DFT results

r2SCAN-D4/SMD//B3LYP-D4 with 12 explicit outer waters gives the aqueous equilibrium [Zr(HPO4)(OH)2(H2O)3] + H3PO4 + H2O ⇌ [Zr(HPO4)(H2PO4)(OH)(H2O)5] (ligand, in any protonation state: phosphate) (remark: not checked against measurements, and ωB97M-V/SMD's mean absolute error on binding constants is 1.8 log units) a common logarithm of the reaction equilibrium constant at 25 °C of 4.2.

PBE0-D3(BJ)/SMD//B3LYP-D4 with no outer waters gives the reaction [Sn(OH)4(H2O)2] + H4SiO4 ⇌ [Sn(H3SiO4)(OH)3(H2O)2] + H2O in aqueous solution (ligand, in any protonation state: silicate) (remark: not checked against measurements, and ωB97M-V/SMD's mean absolute error on binding constants is 8.1 log units) a common logarithm of the reaction equilibrium constant at 25 °C of 2.1.

ωB97M-V/C-PCM//B3LYP-D4 with no outer waters gives the equilibrium in water between reactants [SbF3(OH)3]⁻ + HF and products [SbF4(OH)2]⁻ + H2O (remark: not checked against measurements, and ωB97M-V/SMD's mean absolute error on binding constants is 8.1 log units) a common logarithm of the reaction equilibrium constant at 25 °C of 5.8.

PBE0-D3(BJ)/SMD//B3LYP-D4 with 12 explicit outer waters gives the aqueous equilibrium [MoOF5(OH)]²⁻ + HF ⇌ [MoOF6]²⁻ + H2O (remark: not checked against measurements, and ωB97M-V/SMD's mean absolute error on binding constants is 1.8 log units) a common logarithm of the reaction equilibrium constant at 25 °C of 4.0.